Simulation summary

compound; space group; functional; atomic volume [A^3/atom]
Na2AgTlBr5Cl; P1, no. 1; LDA; 27.1
HPbSI; C2/m, no. 12; optB86b-vdW; 25.5
La2TiNbGe2; P-4m2, no. 115; HISS; 24.1
Ti2PdNiZn2In2; P-4m2, no. 115; r2SCAN; 15.7